Formula & Symmetry & Theory & Enthalpy of formation [eV per atom] \\
\hline
intermetallic PdIn$_2$ & P4/mmm & r2SCAN & -0.42 \\
Ge$_2$Si$_3$C$_3$ & Pm & PBEsol & 0.25 \\